DFT results

Formula & Space group & System & Method & Remark & Result \\
\hline
Σ3 (111)[1-10] symmetric tilt grain boundary in rock-salt ZrN & - & - & r²SCAN & not checked against measurements & grain-boundary energy γGB 0.054 J/m2; excess volume per unit area 0.08 angstrom \\
trigonal Al3Cu2 & P-3m1 & O_i defect & LAK + defect scattering theory & not checked against measurements & average residual resistivity per at.% over crystal directions, dilute limit 20.3 μΩ cm per at.% \\
bare (110) face of tungsten & - & reaction Hf(NO3)4 → HfN4O12* (with its ring open) at a full inhibitor layer of acetic acid (bound by AcOH → C2H3O2* + ½ H2; 7.4 per nm²), less one molecule per cell,, 1.48 nm² surface unit cell, gas-phase pressure of 10 Pa & transition-state theory on r²SCAN+rVV10 & not checked against measurements; a higher saddle may lie on the way; an unconfirmed saddle; the adsorbed precursor is ionized, so this holds only at about one per cell; the inhibitors move aside, over an unknown barrier; with estimated vibrations & lg(r_net / s⁻¹) per site, competing pathways excluded, T = 150 °C 4.1; lg(r_net / s⁻¹) per site, competing pathways excluded, T = 250 °C 4.0; lg(r_net / s⁻¹) per site, competing pathways excluded, T = 350 °C 4.0 \\
the gas-phase reaction MoCpH(CO)3 + NH3 → MoH(NH2)(CO)3 + CpH & - & - & PBE0-D3(BJ) & - & modulus of the imaginary harmonic frequency of the transition structure 564 cm-1; internuclear distance of the partially broken N-H bond in the activated complex 1.578 angstrom; internuclear distance of the partially broken Mo-C bond in the activated complex 3.170 angstrom; length of the incipient C-H bond at the first-order saddle point 1.203 angstrom; length of the incipient Mo-N bond at the first-order saddle point 2.151 angstrom \\
amorphous oxide of In and Zn in the atomic ratio 1:2 & - & In atom (bonded to 5 O; 3.27 Å from the defect) at an O vacancy (charge +2; the missing O was bonded to 3 In and 1 Zn; nearest metals In at 2.3 Å, Zn at 2.5 Å, In at 2.7 Å, In at 3.2 Å and In at 3.3 Å) & r²SCAN & such values missed their lab check, which had only other elements; a learned potential made the glass & indium-115 quadrupolar coupling C_Q 228 MHz; EFG tensor asymmetry 0.88 \\
bare (111) face of copper & - & reaction Si(nPr)(OMe)3 → Si(nPr)(OMe)2* + OMe* (Si(nPr)(OMe)3 = trimethoxy(propyl)silane), surface cell area 1.48 nm² & r²SCAN+rVV10 & not checked against measurements & annealed-surface reaction energy, separated reactants to adsorbed products -0.55 eV \\
amorphous Si3N4, surface groups: 4.3 NH2/nm² + 4.3 NH/nm² & - & reaction [C4H8O]* + Mo(CO)6 → [C4H8O]Mo(CO)5* + CO at a full inhibitor layer of butanal (bound by butanal → C4H8O*; 0.9 per nm²), 1.16 nm² surface unit cell, gas-phase pressure of 10 Pa & transition-state theory on optB88-vdW//r²SCAN+rVV10 & not checked against measurements; a higher saddle may lie on the way; from a constrained structure, not a true saddle; its edge-sharing tetrahedra may be unusually reactive; one patch of a glass that a learned potential made; the separated products may be too high; the slab has a lower form; with estimated vibrations & lg(r_net / s⁻¹) per site, competing pathways excluded, T = 150 °C -21.2; lg(r_net / s⁻¹) per site, competing pathways excluded, T = 250 °C -17.2; lg(r_net / s⁻¹) per site, competing pathways excluded, T = 350 °C -14.5 \\
the aqueous cleavage of the Si-C bond of Si(OH)3-CH2SiH3 (a cluster model of SiC or SiCO) by two HF & - & 3 further explicit waters, etchant at 1 mol/L, its parts already together, associative path & ωB97M-V/SMD//B3LYP-D4 & this method missed its lab check & Eel(reactant complex) − Eel(separated reactants) -43.4 kJ/mol; ΔE‡_el (separated reactants → TS1, Si-F bond formation) -4.8 kJ/mol; E_elec rel. to isolated reactants (INT, adduct) -19.0 kJ/mol; ΔE(TS2, Si–C cleavage + H transfer) vs. separated reactants 97.0 kJ/mol; E_elec(PC) rel. to isolated reactants -134.3 kJ/mol \\
regular O atom near the interface of amorphous Al2O3 on β-Ga2O3(-201) & - & 3.4 Å into the amorphous Al2O3 from interface 1, total charge +1, reaction: O-H → H on another O, sought towards the channel's middle & HSE06 & one path at one site in one model; not checked against measurements & ETS − EFS 0.07 eV \\
anatase TiO2 & I41/amd & Al on Ti's site next to F on O's site, charge 0, atom: F with 1 Al at 1.91 Å, 2 Ti at 2.09 to 2.26 Å and 1 O at 2.42 Å, part of the defect & r²SCAN & - & ground-state partial charge on fluorine from Bader analysis -0.83 e \\
amorphous phase of In-Ga-Zn-O with 1:3:2 cation stoichiometry & - & O atom (bonded to 1 Ga and 2 Zn at 1.81 to 1.92 Å), sample 7, generated by quenching, no defect introduced & r²SCAN & such values missed their lab check; a learned potential made the glass & ¹⁷O quadrupolar coupling constant C_Q 5.74 MHz; EFG tensor asymmetry 0.34 \\
gas-phase reaction BHFCl⁻ → BFCl⁻ + H & - & - & ωB97M-V//ωB97X-D3(BJ) & not checked against measurements; the ion is at best metastable & ΔE_diss(0 K) 2.78 eV \\
monoclinic HfO2 & P21/c & Re on Hf's site, net spin 1 μB at charge -2 and 0 μB at charge -3, in a metastable form at charge -2 & DD-r²SCAN & one charge is never the lowest (negative U); such values missed their lab check & relaxation energy in charge state -2, from the equilibrium geometry of charge state -3 0.92 eV; HR factor, q = -2, starting at the q = -3 geometry 25; effective phonon energy ħΩ in charge state -2, along the -2/-3 configuration coordinate 29 meV; relaxation energy in charge state -3, from the equilibrium geometry of charge state -2 0.89 eV; HR factor, q = -3, starting at the q = -2 geometry 23; effective phonon energy ħΩ in charge state -3, along the -2/-3 configuration coordinate 31 meV \\
SiF2 adsorbed on Ni-terminated δ-Ni2Si(100) (axes b < a < c) & - & - & detailed balance with unit sticking on RPBE//rev-vdW-DF2 & the same calculation in rev-vdW-DF2 missed its lab check on binding energies & common logarithm of the desorption rate coefficient k_des in s⁻¹ at 200 °C -1.2; common logarithm of the desorption rate coefficient k_des in s⁻¹ at 300 °C 1.9; common logarithm of the desorption rate coefficient k_des in s⁻¹ at 400 °C 4.0 \\
vapor-phase ligand metathesis of TiF4 with SiH2Cl2 giving TiClF3 and SiH2ClF & - & - & CCSD(T)//ωB97X-D3(BJ) & not checked against measurements; its basis overbinds saddles with such heavy atoms, so the barrier is probably too low & activation enthalpy at 298 K relative to the separated reactants on the singlet surface 58.3 kJ/mol \\
Pb2ZrTiO6 & R3m & As on Pb's site, on the 3a site with 9 O neighbours at a mean 2.77 Å & DD-RSH-CAM & this charge state isn't settled & shortest As–O bond length, q = -1 1.85 angstrom; off-center displacement of As (charge state -1) 0.50 angstrom \\
first transition state in the aqueous cleavage of the Si-H bond of Si(OH)F2-H by OH⁻ & - & 3 further explicit waters, etchant at 1 mol/L, associative path; at this point: Si-O forms and 2 H transfers & ωB97M-V/SMD//B3LYP-D4 & - & Wiberg bond index of the Si–H bond to the leaving group 0.83; charge of the central Si in Knizia's intrinsic atomic orbital scheme 1.74 e; q_IAO(leaving H) -0.24 e; Wiberg bond index (WBI) for the incipient Si–O bond 0.23 \\
polar orthorhombic (Pca21) ZrO2 with uncompensated vacancies on 3.12% of the O sites & - & stress-free, Zr32O62 cell, uniform polarization reversal with oxygen crossing the cation planes, through Pbcm & r²SCAN+rVV10 & this method missed its lab check; real films switch at far lower fields & homogeneous-switching coercive field from the path's steepest slope, forward 12.1 MV/cm; intrinsic switching field from the maximum slope of the energy path, backward 12.0 MV/cm \\
the gas-phase dissociation CoCl(CO)2⁺ → Co(CO)2 + Cl⁺ & - & - & ωB97M-V//ωB97X-D3(BJ) & not checked against measurements; unsure, as CCSD(T) disagrees; the double hybrid and the other functionals disagree & ΔE_diss(0 K) 8.49 eV \\
ZrO2 & P42/nmc & interstitial Co & HSE06 & - & shortest Co–O bond length, q = 0 2.03 angstrom; shortest Co–O bond length, q = -1 2.05 angstrom \\
α-quartz GeO2 & P3_121 & (H_i–V_O) defect complex, charge 0, spin 1/2, about C1 symmetry, nucleus: Ge with 3 O at 1.79 to 1.81 Å, with the most spin & r²SCAN on HSE06 geometries & this charge is never the stable one; the isotropic part lacks core polarization & a_iso(⁷³Ge) -658 MHz; ⁷³Ge dipolar hyperfine constant T (A∥ = a_iso + 2T) -12.1 MHz \\
gaseous FCO & - & name: fluoroformyl radical & ωB97M-V//ωB97X-D3(BJ) & - & F(2p) component of the excess-electron orbital of the anion at a strongly stretched geometry 55 %; C(2s) component of the excess-electron orbital of the anion at a strongly stretched geometry 17 %; C(2p) component of the excess-electron orbital of the anion at a strongly stretched geometry 13 %; O(2p) component of the excess-electron orbital of the anion at a strongly stretched geometry 12 %; root-mean-square radius of the extra electron's orbital in the much stretched anion 1.5 Å \\
the gas-phase dissociative ionization e⁻ + BMe(NEt2) → B(NEt2)⁺ + CH3 + 2 e⁻ & - & - & r²SCAN-D4//ωB97X-D3(BJ) & not checked against measurements & reaction threshold energy from thermochemistry at 0 K 10.61 eV \\
Al(N(CH3)2) adsorbed on Al/Ni-terminated NiAl(110) precovered with 7.5 Cl per nm² & - & supercell area of 0.94 nm² & rev-vdW-DF2 & - & shortest Al-Ni distance (adsorbate Al, surface Ni) 2.39 angstrom; shortest adsorbate-surface Al-Al bond length 3.09 angstrom; r(Al–N) within the adsorbate 1.81 angstrom; r(C–N) within the adsorbate 1.45 angstrom \\
(32-54) twin boundary in WC-type MoP & - & - & r²SCAN & not checked against measurements & grain-boundary energy, γGB 1.841 J/m2; excess volume per unit area 0.29 angstrom \\
bare Ru(0001) & - & band of the symmetric N-H stretch of NH2 bonded to N and Ru (one mode per cell) at the reacting site after the step N2H4 → NHNH2* + H* (N2H4 dissociates at a bond to H), 1.0 nm² cell & r²SCAN+rVV10 & the product may have lower forms & mean bond distance of the stretching bonds 1.021 angstrom; Cartesian force constant of the bonded pair projected onto the bond axis 38.3 eV/Å² \\
InGaZnO4 in a low-density amorphous state at 5.24 g/cm³ & - & Zn atom (bonded to 4 O and 1 H; to 4 O without the defect; 2.22 Å from the defect) at an O vacancy holding two H (charge +2; as one H on metal and a hydroxyl; the missing O was bonded to 2 In and 2 Zn; nearest metals In at 2.0 Å, In at 2.2 Å, Zn at 2.2 Å, Zn at 2.3 Å and Ga at 3.4 Å) & r²SCAN & such values missed their lab check; a learned potential made the glass & electric quadrupole interaction constant C_Q(⁶⁷Zn) -32.3 MHz; EFG tensor asymmetry 0.72 \\
tetragonal IrO2 & P4_2/mnm & V_Ir–F complex, 2 Ir and 1 O around the F atom, O of the host moved out of lattice position & PBEsol on rescaled r²SCAN geometries & not checked against measurements & binding energy Eb between the vacancy and the F interstitial (zero-point vibrations omitted, positive if binding is favourable) 1.15 eV; zero-point-corrected vacancy binding energy E_bind of interstitial F (ZPE from r2SCAN, positive when binding is favorable) 1.16 eV \\
amorphous In2O3 & - & In atom (bonded to 6 O at 2.09 to 2.53 Å), defect-free, quenched sample 1 & HSE06 on r²SCAN geometries & such values missed their lab check, which had only other elements; a learned potential made the glass & indium-115 quadrupolar coupling C_Q -285 MHz \\
amorphous Al2O3 with 7.2 OH per nm² & - & reaction [C6H5N]H* + Mo(NMe2)4 → [C6H5N]Mo(NMe2)3* + HNMe2 (Mo(NMe2)4 = tetrakis(dimethylamido)molybdenum) at a full inhibitor layer of aniline (bound by aniline + OH* → C6H6N* + H2O; 4.5 per nm²), less one molecule per cell,, 1.11 nm² cell & optB88-vdW//r²SCAN+rVV10 & not checked against measurements; one patch of a glass that a learned potential made; the separated products may be too high; the slab has a lower form & ΔE_rxn (separated reactants → separated products) 0.97 eV \\
C & Fd-3m & recoiling C atom, bonded to 4 C, 184-atom cell at 0 K, kicked along [-1 -0.52 -0.09], 43° from pointing at a bonded neighbour, on a line that passes 0.8 Å from the C atom 2.4 Å ahead, one trajectory after a recoil of 39.1 eV & RPBE on r²SCAN geometries & not checked against measurements & total formation energy of the relaxed residual defects 11.40 eV \\
GaN(0001) with three OH and one H2O per four surface Ga atoms & - & butanethiol adsorbed, surface cell area 1.05 nm² & r²SCAN+rVV10 & the polar slab has an unscreened field; the slab has a lower form & d(S_ads–H_surf), shortest 2.25 angstrom; d(H_ads–O_surf), shortest 2.01 angstrom; net molecular charge in the adsorbed state (Bader partitioning) 0.03 e \\